Relaxed structures from a DFT study of the aqueous oxidation of the Ge-Ge bond of Ge(OGeH3)3-GeH3 (a cluster model of germanium under its native oxide) by H2O2; 3 further explicit waters, multistep oxidation

They can include metastable forms and fragments. Learned potentials proposed many of the starting structures.

The reactants' complex (5 Ge, 20 H and 8 O atoms, singlet), relaxed in B3LYP-D4 in a continuum of water:
33
pbc="F F F"
Ge 1.117 3.214 -0.845
O 0.659 1.59 -0.154
Ge -0.388 0.299 -0.836
O 0.729 -1.095 -1.028
Ge 2.528 -0.917 -1.341
O -1.427 -0.17 0.561
Ge -2.442 1.043 1.493
Ge -1.636 0.832 -2.857
O 0.236 -3.499 -0.017
O 1.203 -3.463 1.055
O 0.252 -1.394 2.439
O -2.438 -2.778 0.549
O 1.83 0.879 2.218
H 0.645 4.248 0.188
H 0.398 3.357 -2.194
H 2.645 3.186 -0.99
H 2.926 -2.289 -1.899
H 2.697 0.216 -2.364
H 3.206 -0.602 -0.002
H -3.661 0.235 1.953
H -2.798 2.171 0.514
H -1.575 1.533 2.661
H -0.627 1.047 -3.993
H -2.461 2.098 -2.595
H -2.543 -0.373 -3.143
H 0.386 -2.622 -0.476
H -0.424 -1.065 1.806
H 0.87 -2.709 1.629
H 1.537 1.528 2.874
H 0.898 -0.648 2.458
H -1.563 -3.204 0.439
H 1.423 1.177 1.367
H -2.204 -1.825 0.531

The products' complex (5 Ge, 20 H and 8 O atoms, singlet), relaxed in B3LYP-D4 in a continuum of water:
33
pbc="F F F"
Ge -0.647 2.705 2.385
O -0.956 1.415 1.118
Ge 0.149 0.92 -0.163
O 1.211 2.242 -0.632
Ge 2.911 2.63 -0.089
O -0.829 0.456 -1.557
Ge -0.345 0.605 -3.32
Ge 2.202 -1.537 -0.535
O -2.817 -0.577 1.63
O 1.06 -0.476 0.433
O -2.62 -1.597 -0.972
O -0.982 -3.682 -0.06
O -0.484 -2.074 2.115
H -0.943 4.058 1.722
H -1.643 2.35 3.494
H 0.82 2.573 2.817
H 3.804 2.381 -1.312
H 2.86 4.112 0.31
H 3.256 1.712 1.091
H -0.743 2.019 -3.766
H 1.169 0.366 -3.4
H -1.166 -0.493 -4.004
H 2.644 -2.589 0.486
H 3.349 -0.635 -1.012
H 1.398 -2.127 -1.702
H -2.241 0.211 1.504
H -1.485 -4.466 0.203
H -2.056 -2.369 -0.738
H -2.878 -0.955 0.721
H -1.986 -0.895 -1.24
H -0.784 -3.205 0.785
H 0.117 -1.485 1.605
H -1.345 -1.596 2.086

An intermediate (5 Ge, 20 H and 8 O atoms, singlet), relaxed in B3LYP-D4 in a continuum of water:
33
pbc="F F F"
Ge 1.951 -1.858 2.213
O 1.709 -0.312 1.296
Ge 0.089 0.319 0.745
O -0.895 -0.682 1.99
Ge -1.399 -0.284 3.666
O -0.553 -0.749 -0.615
Ge -1.966 -1.896 -0.433
Ge -0.815 2.567 1.102
O 2.466 0.584 -1.024
O 1.257 1.317 -0.65
O 0.281 2.45 -2.858
O 1.087 -1.089 -2.442
O 0.214 0.285 -4.432
H 3.465 -2.105 2.086
H 1.545 -1.643 3.679
H 1.14 -2.981 1.547
H -0.53 0.872 4.201
H -2.887 0.122 3.636
H -1.199 -1.562 4.501
H -2.209 -2.323 -1.894
H -3.162 -1.12 0.13
H -1.556 -3.095 0.431
H 0.225 3.444 1.822
H -2.09 2.483 1.963
H -1.162 3.203 -0.256
H 2.607 0.088 -0.174
H 0.639 2.024 -2.026
H 0.139 1.145 -3.93
H -0.562 2.846 -2.588
H 1.799 -0.495 -2.035
H 0.74 -0.601 -3.275
H -0.693 0.042 -4.673
H 0.326 -0.999 -1.703
